Within DFT (r2SCAN), a neutral Cu vacancy in Cu2FeGeS4 (I-42m) (Cu-rich) is found to have a defect formation enthalpy ΔHf of 0.72 eV.
A neutral Ti vacancy in Ba2TiO4 (P21/c) (Ti-rich) was studied in DFT (r2SCAN), where its defect formation enthalpy ΔHf equals 12.58 eV.
Within DFT (r2SCAN), a neutral gallium-site vacancy (V(Ga)) in langasite-type La3Ga5SnO14 (site 2d at 1/3 2/3 0.47, Ga-rich) is found to have a defect formation enthalpy ΔHf of 7.94 eV.
Within DFT (r2SCAN), a neutral cobalt-site vacancy (V(Co)) in SrCo2Al9 (P6/mmm, No. 191) (Co-rich) is found to have a defect formation enthalpy ΔHf of 2.24 eV.
A neutral O vacancy in MoO3-II (P21/m) (site 2e at 0.6 0.25 0.18, O-rich) was studied in r2SCAN+rVV10, where its defect formation enthalpy ΔHf equals 3.14 eV.
A neutral lanthanum-site vacancy (V(La)) in La2PdZn3 (Pmm2, No. 25) (site 1a at 0 0 0, La-rich) was studied in DFT (r2SCAN), where its defect formation enthalpy ΔHf equals 2.84 eV.
Within DFT (r2SCAN), a neutral boron-site vacancy (V(B)) in W2FeB2 (P4/mbm, No. 127) (B-rich) is found to have a defect formation enthalpy ΔHf of 1.37 eV.
Within DFT (r2SCAN), a neutral F vacancy in Na2CuGaF7 (C2/c) (site 8f at 0.12 0.33 0.05, F-rich) is found to have a defect formation enthalpy ΔHf of 3.51 eV.
Within DFT (r2SCAN), a neutral silicon-site vacancy (V(Si)) in HfReSi (P-62m, No. 189) (site 2d at 1/3 2/3 0.5, Si-rich) is found to have a defect formation enthalpy ΔHf of 4.32 eV.
A neutral ruthenium-site vacancy (V(Ru)) in Ca4Ru6O19 (I23, No. 197) (Ru-rich) was studied in DFT (r2SCAN), where its defect formation enthalpy ΔHf equals 6.53 eV.
Within DFT (r2SCAN), a neutral tin-site vacancy (V(Sn)) in foordite SnNb2O6 (Sn-rich) is found to have a defect formation enthalpy ΔHf of 3.49 eV.
A neutral fluorine-site vacancy (V(F)) in weberite-type Ag2MgInF7 (site 8h at 0 0.1 0.27, F-rich) was studied in DFT (r2SCAN), where its defect formation enthalpy ΔHf equals 4.28 eV.
A neutral aluminum-site vacancy (V(Al)) in ScTi2Al5 (I4/mmm, No. 139) (site 2b at 0 0 0.5, Al-rich) was studied in DFT (r2SCAN), where its defect formation enthalpy ΔHf equals 1.87 eV.
A neutral molybdenum-site vacancy (V(Mo)) in YMoO3 (Pnma, No. 62) (Mo-rich) was studied in r2SCAN+U, where its defect formation enthalpy ΔHf equals 2.72 eV.
A neutral Ir vacancy in IrIn3 (Pnma) (Ir-rich) was studied in DFT (r2SCAN), where its defect formation enthalpy ΔHf equals 1.37 eV.
Within r2SCAN+rVV10, a neutral In vacancy in InGeSe3 (P-31m) (In-rich) (remark: ends as Se on In's site beside a vacancy of Se) is found to have a defect formation enthalpy ΔHf of 4.18 eV.
Within DFT (r2SCAN), a neutral yttrium-site vacancy (V(Y)) in Y3Sc2Al3O12 (Ia-3d, No. 230) (Y-rich) is found to have a defect formation enthalpy ΔHf of 15.16 eV.
A neutral selenium-site vacancy (V(Se)) in Cd3ZnSe4 (P-43m, No. 215) (Se-rich) was studied in r2SCAN+rVV10, where its defect formation enthalpy ΔHf equals 2.75 eV.
Within DFT (r2SCAN), a neutral palladium-site vacancy (V(Pd)) in CoPdP (P4/nmm, No. 129) (Pd-rich) is found to have a defect formation enthalpy ΔHf of 0.99 eV.
A neutral selenium-site vacancy (V(Se)) in Ba2Ag2CoO2Se2 (I4/mmm, No. 139) (Se-rich) was studied in DFT (r2SCAN) (remark: Another defect let the crystal relax to a form that is 6 meV per atom lower, so the crystal is unstable at 0 K), where its defect formation enthalpy ΔHf equals 2.41 eV.
A neutral titanium-site vacancy (V(Ti)) in Ti4C3N (R-3m, No. 166) (site 6c at 0 0 0.12, Ti-rich) was studied in DFT (r2SCAN), where its defect formation enthalpy ΔHf equals 6.27 eV.
A neutral N vacancy in InGa3N4 (Cm) (site 2a at 0.43 0 0.74, N-rich) was studied in DFT (r2SCAN), where its defect formation enthalpy ΔHf equals 1.64 eV.
A neutral iridium-site vacancy (V(Ir)) in IrBi2 (P21/c, No. 14) (Ir-rich) was studied in r2SCAN+rVV10, where its defect formation enthalpy ΔHf equals 1.31 eV.
A neutral aluminum-site vacancy (V(Al)) in Zr3AlN (Cmcm, No. 63) (Al-rich) was studied in DFT (r2SCAN), where its defect formation enthalpy ΔHf equals 2.96 eV.